DFT results

compound  symmetry  system  theory  result  observed
Ti8CN3  Cmmm, #65  -  r²SCAN  density 4.85 g/cm³; energy above competing phases 0 meV/atom; cohesive energy 6.24 eV/atom; states at Fermi level 0.45 per eV per atom  -
V5Mn4Os  P4/mmm, #123  -  r²SCAN  density 8.29 g/cm³; energy above competing phases 15 meV/atom; cohesive energy 4.69 eV/atom; states at Fermi level 0.63 per eV per atom  -
SrRu2As2  I4/mmm  -  r²SCAN  density 7.34 g/cm³; energy above competing phases -117 meV/atom; cohesive energy 4.79 eV/atom; states at Fermi level 0.33 per eV per atom  -
Sr2Cu6As5  I4/mmm, #139  -  r²SCAN  density 6.65 g/cm³; energy above competing phases 15 meV/atom; cohesive energy 3.63 eV/atom; states at Fermi level 0.24 per eV per atom  -
Ga2Ti5N3  R-3m, #166  -  PBEsol  density 5.83 g/cm³; energy above competing phases 13 meV/atom; states at Fermi level 0.55 per eV per atom  -
Cd4Te3Se  I-42m  -  r2SCAN+rVV10  density 5.71 g/cm³; energy above competing phases 7 meV/atom; cohesive energy 2.49 eV/atom  -
K3ScSb2  Ibam, #72  -  r2SCAN+rVV10  density 2.87 g/cm³; energy above competing phases -27 meV/atom; cohesive energy 2.87 eV/atom  -
Lu8Y7TiO18(O2)7  P1, #1  -  r²SCAN  density 7.27 g/cm³; energy above competing phases 69 meV/atom; cohesive energy 6.49 eV/atom  -
Zr2CoP  P21/m, #11  -  PBEsol  density 7.00 g/cm³; energy above competing phases -1 meV/atom; states at Fermi level 0.87 per eV per atom  -
InGa2As3  Cc  -  r2SCAN+rVV10  density 5.46 g/cm³; energy above competing phases 10 meV/atom; cohesive energy 3.38 eV/atom  -
SrAu11Ge  C2/m  -  r²SCAN  density 15.37 g/cm³; energy above competing phases 36 meV/atom; cohesive energy 3.49 eV/atom; states at Fermi level 0.28 per eV per atom  -
Ca3Pt8Hg  R3m, #160  -  r2SCAN+rVV10  density 14.31 g/cm³; energy above competing phases -28 meV/atom; cohesive energy 5.52 eV/atom; states at Fermi level 0.32 per eV per atom  -
Tb4ZnSi3  Imm2, #44  no spin  r²SCAN  density 7.26 g/cm³; states at Fermi level 0.463 per eV per atom  -
Ba12La7ScTi8Nb8O60  P3m1, #156  -  r²SCAN  density 6.12 g/cm³; energy above competing phases 54 meV/atom; cohesive energy 6.65 eV/atom  -
Ag2CdSiO4  I-4, #82  -  r2SCAN+rVV10  density 6.67 g/cm³; energy above competing phases 70 meV/atom; cohesive energy 4.46 eV/atom  -
BaLa2Te3  P-3m1  -  r2SCAN+rVV10  density 6.07 g/cm³; energy above competing phases 15 meV/atom; cohesive energy 4.95 eV/atom; states at Fermi level 0.47 per eV per atom  -
Ho12Si5S28  P1, #1  -  HSE06  density 5.38 g/cm³; energy above competing phases 31 meV/atom  -
Ac2Sn3  P-1  -  r²SCAN  density 8.07 g/cm³; energy above competing phases -7 meV/atom; cohesive energy 4.12 eV/atom; states at Fermi level 0.42 per eV per atom  -
Na4SiO4  P-1, #2  -  r2SCAN+rVV10  density 2.72 g/cm³; energy above competing phases -73 meV/atom; cohesive energy 4.61 eV/atom  density = 2.5 g/cm³
Ba3Mn2O8  R-3m, #166  -  r²SCAN  density 5.34 g/cm³; energy above competing phases -62 meV/atom; cohesive energy 5.28 eV/atom  density = 5.25 g/cm³
Cu3PSe4  P-43m  -  r²SCAN  density 5.44 g/cm³; energy above competing phases 35 meV/atom; cohesive energy 3.32 eV/atom; states at Fermi level 0.25 per eV per atom  -
Lu3In  P63/mmc, #194  -  r²SCAN  density 10.07 g/cm³; energy above competing phases 11 meV/atom; cohesive energy 4.15 eV/atom; states at Fermi level 0.89 per eV per atom  -
Sc3InS6  R3  -  r2SCAN+rVV10  density 3.45 g/cm³; energy above competing phases 41 meV/atom; cohesive energy 5.19 eV/atom  -
KLiSe  P4/nmm  -  r²SCAN  density 2.84 g/cm³; energy above competing phases -48 meV/atom; cohesive energy 3.06 eV/atom  -